Calculations on Hg_Sn in rutile tin(IV) oxide [P42/mnm] (charge +1, spin 1/2, about C2h symmetry, nucleus: Hg with 6 O at 2.04 to 2.21 Å, part of the defect, 2.21 Å from the atom with the most spin) with DFT-HSE06 (remark: the isotropic part lacks core polarization) yield a Fermi contact hyperfine coupling of ¹⁹⁹Hg of -1135 MHz and an anisotropic ¹⁹⁹Hg hyperfine constant b (A∥ = a + 2b) of 93.3 MHz.